Crystal  Symmetry  Case  Theory  Result
Sn₂Ca₄SeS₇  Pm, #6  -  DFT-r2SCAN  calculated band-gap energy 0.98 eV
In₅NP₄  R3m, #160  -1.5% [0001] uniaxial strain  DFT-r2SCAN  total energy per atom referenced to zero strain 2.072 meV atom⁻¹; axial stress under uniaxial loading (tensile positive) -1.860 GPa